DFT results

Compound, Symmetry, Functional, Magnetic moment [μB/atom]
K₉Ca₃Rh₄Si₄, P4/nmm, DFT (r2SCAN), 0.00
K₄ZnP₂, R-3m, DFT (r2SCAN), 0.00
Bi-2201 (Sr₂Bi₂CuO₆), I4/mmm, DFT (r2SCAN), 0.00
BaSrAs2, P63/mmc, r²SCAN+rVV10, 0.00
BaPd4Ge12, Im-3, DFT (r2SCAN), 0.00
YOS, I4/mmm, r²SCAN+rVV10, 0.00
AcCuBi₂, P4/nmm, r²SCAN+rVV10, 0.00
RbAgCdAs₄, I-4m2, r²SCAN+rVV10, 0.00
NaPtB, P6₃/mmc, DFT (r2SCAN), 0.00
BaGaH5, P21, DFT (r2SCAN), 0.00
Cu₄CdSeI₄, I-4m2, HSE06+D3, 0.00
BaCu₂In₃, P6/mmm, DFT (PBEsol), 0.00